Computed values

Crystal  Space group  System  Method  Remark  Result
hexagonal La2O3  P-3m1  Y on La's site next to interstitial H, charge 0, spin 1/2, about Cs symmetry, nucleus: O with 1 Y at 2.24 Å, 3 La at 2.38 to 2.46 Å and 1 H at 2.56 Å, 2.56 Å from the atom with the most spin  DD-PBE0 on HSE06 geometries  this charge is never the stable one  ¹⁷O isotropic hyperfine coupling constant -8.30 MHz; electron–nuclear dipolar coupling constant T for ¹⁷O (A∥ = A$_{iso}$ + 2T) -6.79 MHz; quadrupolar coupling constant χ of oxygen-17 -0.43 MHz; spin density integrated over the atom's Voronoi cell 0.038 electrons
third transition state in the aqueous cleavage of the Hf-O bond of Hf(OH)3-OTi(OH)3 (a cluster model of doped or mixed HfO2) by H2O2 (keeping its O-O bond)  -  3 further explicit waters, etchant at 1 mol/L, a path on which the metal first binds the new group; at this point: 2 H transfers  ωB97M-V/SMD//B3LYP-D4  -  Hf-O Wiberg bond order (bond to the leaving group) 0.44; IAO-derived charge of the hafnium center 1.67 e; net atomic charge of the leaving O from IAO population analysis -0.79 e
Ga-Zn-O in the amorphous phase (Ga:Zn at. ratio 1:5)  -  Zn atom (bonded to 4 O; 3.43 Å from the defect) at an O vacancy holding one H (charge +1; as H on metal; the missing O was bonded to 1 Ga and 3 Zn; nearest metals Zn at 1.7 Å, Zn at 2.1 Å, Zn at 2.2 Å, Ga at 3.0 Å and Zn at 3.4 Å)  r2SCAN meta-GGA  not checked against measurements; a learned potential made the glass; without the cell's charged background, about 0.2 eV higher per unit of positive charge; with the core hole its sign may differ  Zn 1s BE shift (initial state only) vs. mean Zn BE of the defect-free film 0.14 eV; initial-state Zn 1s core-level shift (CLS) from the same atom's binding energy in the pristine structure -0.13 eV
α-cristobalite SiO2(101) with 4.9 single silanols per nm²  -  reaction O-SiH2(NHtBu)* + MeOH → O-SiH2(OMe)* + tBuNH2 (co-reactant's ligand exchange; following O-H* + SiH2(NHtBu)2 → O-SiH2(NHtBu)* + tBuNH2; the grafted Si is bonded to one O of the surface), 1.63 nm² cell  HSE06-D3(BJ)//r²SCAN+rVV10 with a CCSD(T) cluster correction  not checked against measurements; the by-product is still bonded  energy of the adsorbed products relative to the separated reactants, prior to desorption -0.28 eV; energy cost of releasing the product molecule from the surface into the gas phase 0.11 eV
O/TiN(100) at a coverage of 5.6 atoms/nm² on the initially bare surface  -  recoil ejection of TiO2 from the surface, kick along the outward normal to the group TiO2 as a whole with ligands that it shared with its neighbours, which has 2 Ti-N and 2 O-Ti bonds to the surface and whose Ti lies 1.04 Å below the highest atom, 0.71 nm² cell at 0 K, one trajectory after a recoil of 16.89 eV  r²SCAN molecular dynamics  -  restoring force on the TiO$_2$ group at t = 92.36 fs 1.79 eV/Å; restoring force on the TiO$_2$ group at t = 117.52 fs 0.49 eV/Å
β-Si$_3$N$_4$(0001) surface terminated with 6.0 NH$_2$ and 6.0 NH per nm²  -  band of the symmetric N-H stretch of weakly hydrogen-bonded NH2 bonded to Hf and Si (one mode per cell) at the reacting site after the step N-Hf(NH2)(NEtMe)2* + NH3 → N-Hf(NH2)2(NEtMe)* + HNEtMe (earlier: Hf(NEtMe)4 binds at N-H and loses NEtMe as HNEtMe, then NH3 replaces the grafted group's NEtMe with NH2, releasing HNEtMe), 1.5 nm² cell  DFT (PBEsol)  the product may have lower forms  bond length averaged over the stretching bonds 1.027 Å
hydrogenated silicon-rich silicon nitride (SRN, a-SiN:H, H atomic fraction 13%) represented by Si$_{52}$N$_{56}$H$_{16}$  -  reaction Si-H + HBr → Si-Br + H2 of one molecule with one Si-H bond, at one 1.48 Å bond picked as typical, with the attacked Si bonded to 1 H, 2 N and 1 Si, and the leaving H to 1 Si, with the molecule beside it, before it reacts  r²SCAN+rVV10  the glass is a bond-switching model; other bonds change too; the molecule is no longer intact at the start  Bader charge on the attacked Si atom 1.92 e; AIM charge on the departing hydrogen atom 0.48 e; AIM charge on the bromine atom from the reactant molecule -0.64 e; Bader charge on the transferred H atom -0.64 e
clean β-Ga$_2$O$_3$(010) slab  -  ordered monolayer of the carboxylic acid C5H10O2 (R-COOH → RCOO* + H*, R = butyl, H* on a surface anion), 1.46 molecules per nm², 1 per cell  r²SCAN+rVV10 on rev-vdW-DF2 geometries  this kind of calculation missed its lab check; such changes were mostly too negative  surface-dipole contribution to the work function change on coating (vacuum-level step, no band bending) -1.39 eV
HCOO adsorbed on the Mo(110) surface precovered with 5.3 × 10^14 I atoms/cm²  -  1.12 nm² cell  rev-vdW-DF2  this method missed its lab check on clean surfaces  formation energy referenced to gas-phase H$_2$O, CH$_4$ and H$_2$ 0.62 eV; ΔE$_{ads}$ relative to the clean surface (positive = weaker adsorption) 0.77 eV
Ga-Zn-O in the amorphous phase (Ga:Zn at. ratio 5:1)  -  Zn atom (bonded to 4 O; 2.78 Å from the defect) at interstitial H (charge -1; as a hydroxyl; nearest metals Ga at 2.5 Å, Zn at 2.6 Å, Ga at 2.7 Å, Zn at 2.8 Å and Ga at 3.0 Å)  LAK on r²SCAN geometries  such values missed their lab check; a learned potential made the glass; metals trap two of the electrons  zinc-67 quadrupolar coupling C_Q 45.7 MHz
aqueous acid attack by H$_3$O⁺ on cluster-modeled SiO$_2$ (Si(OSiH$_3$)(OH)$_2$-OSiH$_3$) with hydrolytic Si-O bond rupture  -  2 further explicit waters, etchant at 1 mol/L, associative path  ωB97M-V/SMD//B3LYP-D4  this method missed its lab check; probably too high, as the hydronium must stay beside the bond  complexation free energy at 25 °C (reactant complex minus separated reactants) 25.7 kJ/mol; Gibbs energy of activation for TS1 measured from the separated reactants (Si-O formation and H transfer, 25 °C) 80.9 kJ/mol; Gibbs energy of the addition intermediate at 25 °C measured from the isolated reactants 72.4 kJ/mol; ΔG(TS2, Si–O cleavage + H transfer) vs. separated reactants at 25 °C 82.8 kJ/mol; Gibbs free energy change from the separated reactants to the product complex at 25 °C 47.0 kJ/mol
oxidation of the Si-Si bond in the silicon cluster model SiH$_2$(OH)-SiH$_3$ by aqueous H$_2$O$_2$/NH$_3$  -  3 further explicit waters, etchant at 1 mol/L, its parts already together, multistep oxidation  LC-ωPBE-D3(BJ)/SMD//B3LYP-D4  this method missed its lab check  complexation free energy at 25 °C (reactant complex minus separated reactants) 17.6 kJ/mol; Gibbs energy of activation for TS1 measured from the separated reactants (Si-O formation and H transfer, 25 °C) 38.6 kJ/mol; Gibbs energy of the addition intermediate at 25 °C measured from the isolated reactants 36.2 kJ/mol; Gibbs free energy of TS2 (Si–O formation, Si–Si and O–O cleavage, H transfer) relative to the separated reactants at 25 °C 71.2 kJ/mol; Gibbs free energy change from the separated reactants to the product complex at 25 °C -508.4 kJ/mol